HSE06 on r2SCAN+rVV10 geometries run on wurtzite Zn0.67Mg0.33O doped with Ga (8.33% of cation sites), charge-compensated by cation vacancies (4.17% of cation sites), stress-free, one quasi-random Zn26Mg16Ga4O48 cell, uniform polarization reversal through the layered hexagonal structure (remark: not checked against measurements) finished: switching barrier = 38.1 meV per formula unit
r²SCAN run on polar orthorhombic (Pca21) ZrO2 with Al on 6.25% of the cation sites and W on 3.12% of the cation sites, stress-free, one quasi-random Zr29Al2WO64 cell, uniform polarization reversal with the polar and spacer layers swapping roles (remark: not checked against measurements) finished: switching barrier = 10.9 meV per formula unit, energy of the reversed state relative to the start, with the dopants left in place = 5.5 meV per formula unit, spontaneous polarization (half the charge switched along c) = 34.5 μC/cm²
LDA run on polar orthorhombic (Pca21) HfO2 with Ca on 3.12% of the cation sites and W on 3.12% of the cation sites, stress-free, one quasi-random Hf30CaWO64 cell, uniform polarization reversal with oxygen crossing the cation planes, through Pbcm (remark: not checked against measurements) finished: switching barrier = 158.7 meV per formula unit, energy of the reversed state relative to the start, with the dopants left in place = 0.3 meV per formula unit, spontaneous polarization (half the charge switched along c) = 67.7 μC/cm²
r²SCAN run on Pca2₁ HfO2 with 6.25% Gd on cation sites, compensated by vacancies on 1.56% of O sites, (001) film at -2% biaxial strain, one quasi-random Hf30Gd2O63 cell, lowest unconstrained path found for polarization reversal in 32 formula units (remark: not checked against measurements; the path passes a structure below both polar states) finished: switching barrier = 29.2 meV per formula unit
LDA run on wurtzite AlN alloyed with Ca and Ti at 16.7% and 16.7% of the cation sites, respectively, (0001) film at -1% biaxial strain, one quasi-random Al32Ca8Ti8N48 cell, lowest unconstrained path found for polarization reversal in 48 formula units (remark: not checked against measurements) finished: switching barrier = 60.9 meV per formula unit
GGA-PBEsol run on Mg/Ta co-substituted Pca2₁ ZrO2 (Mg on 6.25% of cation sites, Ta on 12.5% of cation sites), stress-free, one quasi-random Zr26Ta4Mg2O64 cell, uniform polarization reversal through the tetragonal structure (remark: not checked against measurements) finished: switching barrier = 38.5 meV per formula unit, energy of the reversed state relative to the start, with the dopants left in place = -6.0 meV per formula unit, spontaneous polarization (half the charge switched along c) = 52.8 μC/cm²
GGA-PBEsol run on wurtzite AlN alloyed with Zn and Zr at 8.33% and 8.33% of the cation sites, respectively, (0001) film at +2% biaxial strain, one quasi-random Al40Zn4Zr4N48 cell, lowest unconstrained path found for polarization reversal in 48 formula units (remark: not checked against measurements) finished: switching barrier = 70.5 meV per formula unit
r²SCAN run on o-HfO2 (Pca21) with 6.25 cation % Sr filled layer by layer into adjacent cation planes stacked along [001] and compensating vacancies at 3.12% of the O positions, stress-free, Hf30Sr2O62 cell, lowest unconstrained path found for polarization reversal in 32 formula units (remark: not checked against measurements) finished: switching barrier = 49.6 meV per formula unit
GGA-PBEsol run on polar orthorhombic (Pca21) Hf0.5Zr0.5O2 with La on 3.12% of the cation sites, Gd on 3.12% of the cation sites and compensating vacancies on 1.56% of the O sites, stress-free, one quasi-random Hf15Zr15LaGdO63 cell, uniform polarization reversal through the tetragonal structure (remark: not checked against measurements) finished: switching barrier = 51.1 meV per formula unit, energy of the reversed state relative to the start, with the dopants left in place = 27.4 meV per formula unit, spontaneous polarization (half the charge switched along c) = 48.4 μC/cm²
HSE06 on r2SCAN+rVV10 geometries run on wurtzite AlN with Ca on 8.33% of the cation sites and Zr on 8.33% of the cation sites, (0001) film at +1% biaxial strain, one quasi-random Al40Ca4Zr4N48 cell, lowest unconstrained path found for polarization reversal in 48 formula units (remark: not checked against measurements) finished: switching barrier = 64.3 meV per formula unit
GGA-PBEsol run on Pca2₁ HfO2 with 12.5% Sc on cation sites, compensated by vacancies on 3.12% of O sites, (001) film at +2% biaxial strain, one quasi-random Hf28Sc4O62 cell, lowest unconstrained path found for polarization reversal in 32 formula units (remark: not checked against measurements; the path passes a structure below both polar states) finished: switching barrier = 23.1 meV per formula unit
HSE06 on r2SCAN+rVV10 geometries run on wurtzite AlN with Ca on 6.25% of the cation sites and compensating vacancies on 2.08% of the N sites, stress-free, one quasi-random Al45Ca3N47 cell, lowest unconstrained path found for polarization reversal in 48 formula units (remark: not checked against measurements) finished: switching barrier = 71.9 meV per formula unit
GGA-PBEsol run on wurtzite AlN alloyed with Sr and Sn at 8.33% and 8.33% of the cation sites, respectively, stress-free, one quasi-random Al40Sr4Sn4N48 cell, lowest unconstrained path found for polarization reversal in 48 formula units (remark: not checked against measurements) finished: switching barrier = 70.5 meV per formula unit
GGA-PBEsol run on wurtzite AlN alloyed with B and Y at 4.17% and 4.17% of the cation sites, respectively, stress-free, one quasi-random Al44B2Y2N48 cell, lowest unconstrained path found for polarization reversal in 48 formula units (remark: not checked against measurements) finished: switching barrier = 75.7 meV per formula unit
r2SCAN+rVV10 run on Pca2₁ Hf0.75Zr0.25O2 with 6.25% Ga on cation sites, compensated by vacancies on 1.56% of O sites, stress-free, one quasi-random Hf23Zr7Ga2O63 cell, uniform polarization reversal through the tetragonal structure (remark: not checked against measurements; the tetragonal structure is distorted) finished: switching barrier = 51.6 meV per formula unit, energy of the reversed state relative to the start, with the dopants left in place = 34.7 meV per formula unit, spontaneous polarization (half the charge switched along c) = 45.6 μC/cm²
LDA run on Pca2₁ Hf0.5Zr0.5O2 with 12.5% Ga on cation sites, compensated by vacancies on 3.12% of O sites, (111) film at 0% biaxial strain, one quasi-random Hf14Zr14Ga4O62 cell, uniform polarization reversal with oxygen crossing the cation planes, through Pbcm (remark: not checked against measurements; includes an atom's hop to another site) finished: switching barrier = 131.4 meV per formula unit, energy of the reversed state relative to the start, with the dopants left in place = 18.3 meV per formula unit, spontaneous polarization (half the charge switched along c) = 75.5 μC/cm²
r²SCAN run on Ca/W co-substituted Pca2₁ ZrO2 (Ca on 6.25% of cation sites, W on 6.25% of cation sites), stress-free, one quasi-random Zr28Ca2W2O64 cell, uniform polarization reversal with the polar and spacer layers swapping roles (remark: not checked against measurements) finished: switching barrier = 23.6 meV per formula unit, energy of the reversed state relative to the start, with the dopants left in place = -3.6 meV per formula unit, spontaneous polarization (half the charge switched along c) = 50.4 μC/cm²
LDA run on Ba/Ta co-substituted Pca2₁ HfO2 (Ba on 3.12% of cation sites, Ta on 6.25% of cation sites), stress-free, one quasi-random Hf29Ta2BaO64 cell, uniform polarization reversal through the tetragonal structure (remark: not checked against measurements) finished: switching barrier = 65.8 meV per formula unit, energy of the reversed state relative to the start, with the dopants left in place = -6.8 meV per formula unit, spontaneous polarization (half the charge switched along c) = 56.8 μC/cm²
HSE06 on r2SCAN+rVV10 geometries run on polar orthorhombic (Pca21) Hf0.5Zr0.5O2 with Sr on 3.12% of the cation sites and Ta on 6.25% of the cation sites, stress-free, one quasi-random Zr15Hf14Ta2SrO64 cell, uniform polarization reversal through the tetragonal structure (remark: not checked against measurements) finished: switching barrier = 48.9 meV per formula unit
r²SCAN run on Pca2₁ ZrO2 with 6.25% Nd on cation sites, compensated by vacancies on 1.56% of O sites, (001) film at 0% biaxial strain, one quasi-random Zr30Nd2O63 cell, uniform polarization reversal through the tetragonal structure (remark: not checked against measurements) finished: switching barrier = 37.8 meV per formula unit, energy of the reversed state relative to the start, with the dopants left in place = 28.6 meV per formula unit, spontaneous polarization (half the charge switched along c) = 44.7 μC/cm²
r²SCAN run on wurtzite BeO alloyed with Zn at 41.7% of the cation sites, stress-free, one quasi-random Be28Zn20O48 cell, lowest unconstrained path found for polarization reversal in 48 formula units (remark: not checked against measurements) finished: switching barrier = 47.4 meV per formula unit
r²SCAN run on wurtzite GaN alloyed with Mg and Mo at 25% and 8.33% of the cation sites, respectively, stress-free, one quasi-random Ga32Mg12Mo4N48 cell, lowest unconstrained path found for polarization reversal in 48 formula units (remark: not checked against measurements) finished: switching barrier = 84.0 meV per formula unit
HSE06 on r2SCAN+rVV10 geometries run on Al/W co-substituted Pca2₁ Hf0.5Zr0.5O2 (Al on 6.25% of cation sites, W on 3.12% of cation sites), stress-free, one quasi-random Zr15Hf14Al2WO64 cell, uniform polarization reversal with oxygen crossing the cation planes, through Pbcm (remark: not checked against measurements) finished: switching barrier = 183.3 meV per formula unit
LDA run on Pca2₁ Hf0.75Zr0.25O2 with 6.25% Al on cation sites, compensated by vacancies on 1.56% of O sites, stress-free, one quasi-random Hf23Zr7Al2O63 cell, uniform polarization reversal with oxygen crossing the cation planes, through Pbcm (remark: not checked against measurements) finished: switching barrier = 141.4 meV per formula unit, energy of the reversed state relative to the start, with the dopants left in place = 9.3 meV per formula unit, spontaneous polarization (half the charge switched along c) = 70.9 μC/cm²
HSE06 on r2SCAN+rVV10 geometries run on Pca2₁ Hf0.5Zr0.5O2 with 12.5% Y on cation sites, compensated by vacancies on 3.12% of O sites, (111) film at 0% biaxial strain, one quasi-random Hf14Zr14Y4O62 cell, lowest unconstrained path found for polarization reversal in 32 formula units (remark: not checked against measurements) finished: switching barrier = 71.5 meV per formula unit
GGA-PBEsol run on wurtzite AlN alloyed with Sr and Si at 12.5% and 12.5% of the cation sites, respectively, stress-free, one quasi-random Al36Sr6Si6N48 cell, uniform polarization reversal through the layered hexagonal structure (remark: not checked against measurements) finished: switching barrier = 295.8 meV per formula unit, energy of the reversed state relative to the start, with the dopants left in place = -11.1 meV per formula unit, spontaneous polarization (half the charge switched along c) = 127.4 μC/cm²
r2SCAN+rVV10 run on wurtzite Zn0.67Mg0.33O alloyed with Ca at 8.33% of the cation sites, stress-free, one quasi-random Zn28Mg16Ca4O48 cell, uniform polarization reversal through the layered hexagonal structure (remark: not checked against measurements) finished: switching barrier = 40.5 meV per formula unit, energy of the reversed state relative to the start, with the dopants left in place = 0.2 meV per formula unit, spontaneous polarization (half the charge switched along c) = 77.3 μC/cm²
HSE06 on r2SCAN+rVV10 geometries run on wurtzite-type Al0.75Sc0.25N containing O at 6.25% of anion sites and charge-balancing cation vacancies at 2.08% of cation sites, (0001) film at -1% biaxial strain, one quasi-random Al35Sc12N45O3 cell, uniform polarization reversal through the layered hexagonal structure (remark: not checked against measurements) finished: switching barrier = 351.9 meV per formula unit
HSE06 on r2SCAN+rVV10 geometries run on polar orthorhombic (Pca21) HfO2 with Y on 6.25% of the cation sites and compensating vacancies on 1.56% of the O sites, (001) film at +2% biaxial strain, one quasi-random Hf30Y2O63 cell, uniform polarization reversal with the polar and spacer layers swapping roles (remark: not checked against measurements; the path passes a structure below both polar states; probably an upper bound; may be too low, as this method's own top may lie elsewhere) finished: switching barrier = 9.6 meV per formula unit
GGA-PBEsol run on Pca2₁ Hf0.5Zr0.5O2 with 6.25% Ho on cation sites, compensated by vacancies on 1.56% of O sites, stress-free, one quasi-random Hf15Zr15Ho2O63 cell, uniform polarization reversal through the tetragonal structure (remark: not checked against measurements) finished: switching barrier = 44.1 meV per formula unit, energy of the reversed state relative to the start, with the dopants left in place = 14.7 meV per formula unit, spontaneous polarization (half the charge switched along c) = 49.5 μC/cm²
r2SCAN+rVV10 run on Pca2₁ HfO2 with 12.5% Cr on cation sites, compensated by vacancies on 3.12% of O sites, stress-free, one quasi-random Hf28Cr4O62 cell, uniform polarization reversal with the polar and spacer layers swapping roles (remark: not checked against measurements; another path to the same state is lower) finished: switching barrier = 110.9 meV per formula unit
LDA run on polar orthorhombic (Pca21) Hf0.5Zr0.5O2 with La on 6.25% of the cation sites, Ce on 3.12% of the cation sites and compensating vacancies on 1.56% of the O sites, stress-free, one quasi-random Zr15Hf14La2CeO63 cell, lowest unconstrained path found for polarization reversal in 32 formula units (remark: not checked against measurements) finished: switching barrier = 29.6 meV per formula unit